DFT results

Task: estimate the SOGGA11 result for CuMnBr₆ (C2/m) (remark: doubtful: the cells may differ in a second way, such as a distortion that only some of them made, so their differences needn't come from the stated change).
Answer: density of states within about 0.4 eV of the Fermi level 0.683 states/eV per atom and spin polarisation near the Fermi level -1.35 %

Task: estimate the PBEsol result for F_S (next to 6 Hf) in HfZrCS (P-6m2) (1/8 substitution).
Answer: density of states within about 0.4 eV of the Fermi level 0.276 states/eV per atom

Task: estimate the PBEsol result for a Pt₆Ni₅Zn(001) slab (Immm) (film thickness 17.2 Å).
Answer: net magnetic moment 0.39 μB/atom

Q: What does AM05 give for the (100) surface of SrMg2InSn (I4mm) (4.7 Å film)?
A: The density of states within about 0.2 eV of the Fermi level is 0.463 states/eV per atom.

Q: What does PBEsol give for Al_Co (site 2 of 5) in Co₅Pd₂Ni (R3m) (dopant: Al, 20%)?
A: The density of states within about 0.4 eV of the Fermi level is 1.087 states/eV per atom, the spin polarisation near the Fermi level is -56.82 %, the net spin moment of the cell is 7.366 μB and the largest spin moment on one atom is 1.809 μB.

Task: estimate the r2SCAN+SOC result for the (100) surface of Sc2Ru3Al (Cmmm) (4.3 Å film) (remark: doubtful: it includes the strain energy of another functional's geometry).
Answer: surface energy 2.14 J/m2

Q: What does N12-SX give for Ba₂AuO₂F (R-3m)?
A: The calculated band gap is 3.49 eV.

Task: estimate the r²SCAN result for V_Cd⁰ (next to 3 S and 1 Se) in Cd₄SSe₂Te (R3m) (32-atom simulation cell, with respect to the elemental phases).
Answer: formation energy 3.64 eV

Task: estimate the HISS result for BeZn₃SeTe₃ (Cm).
Answer: calculated band gap 2.31 eV

Q: What does LDA give for Zr_Bi (site 1 of 3) in Sc₂Bi₃SbTe₉ (Cm) (dopant: Zr, 11.1%)?
A: The net spin moment of the cell is 0.992 μB and the largest spin moment on one atom is 0.476 μB.

Q: What does N12-SX give for a Sc₆TeO₁₂(10-11) slab (R-3) (film thickness 11.8 Å)?
A: The electron affinity is 2.35 eV.

Task: estimate the r2SCAN+SOC result for Pt_Sc⁰ (11-fold site) in Sc₆PtTe₂ (P31m) (supercell of 27 atoms).
Answer: density of states within about 0.4 eV of the Fermi level 0.853 states/eV per atom

Q: What does LDA give for Y₃IrCu₂Al₃ (P-62m)?
A: The density of states within about 0.4 eV of the Fermi level is 0.835 states/eV per atom.

Task: estimate the AK13 result for Mg2SnGe2O8 (C2/m).
Answer: mean electron effective mass 0.47 m_e

Q: What does PBEsol give for Liᵢ⁰ in AgTlSnF₆ (P312) (supercell of 27 atoms)?
A: The net spin moment of the cell is 1 μB and the largest spin moment on one atom is 0.082 μB.

Task: estimate the PBEsol result for Cl substituting for F (site 1 of 4) in MgAu2F8 (P21/c) (1 in 32).
Answer: substitution energy 1.51 eV

Q: What does r2SCAN+rVV10 give for V_Co⁰ in CoCuAl₆ (Pmmm) (32-atom simulation cell, with respect to the elemental phases)?
A: The formation energy is 1.29 eV.

Task: estimate the PET-OMat-S (machine-learned potential) result for an Y₂NiGe(010) slab (P2₁/m) (film thickness 8.2 Å).
Answer: surface energy 1.20 J/m2

Task: estimate the PBEsol+DMFT result for Ti2VO6 (Pnnm).
Answer: largest lasting moment of a d shell in the paramagnet 0.964 μB and largest instantaneous moment of a d shell 1.550 μB

Task: estimate the r²SCAN result for Cu_Zn in TaRh₂Zn (I4/mmm) (1/8 substitution).
Answer: lattice constant a 4.099 Å, lattice constant c 6.885 Å, mean distance from the doped site to its 12 nearest neighbours 2.739 Å and change in volume per atom -0.304 %

Task: estimate the HISS result for the (110) surface of Sr2Ru3O8 (C2/m) (5.4 Å film).
Answer: net magnetic moment 0.15 μB/atom

Q: What does PET-MAD-S 1.6 (machine-learned potential) give for Ra₂AuO₃ (Immm) (remark: without LO-TO splitting)?
A: The highest zone-center phonon frequency is 451 cm-1.

Task: estimate the PBEsol result for Y₂Pt₉Ag (P4/mmm).
Answer: density of states within about 0.4 eV of the Fermi level 0.788 states/eV per atom

Task: estimate the PBEsol result for BaAuSn (Imm2).
Answer: formation energy -0.76 eV/atom